wurtzite zinc selenide, -1.2% equibiaxial strain in (10-10) by PET-OMAD-S (machine-learned potential) => strain energy per atom 2.362 meV atom⁻¹, average in-plane stress (σ_xx + σ_yy)/2 (tensile > 0) -1.401 GPa
stannite Cu2CdSnSe4 in I-42m, +2% biaxial strain in the (001) plane by GGA-PBE => strain energy per atom 2.862 meV atom⁻¹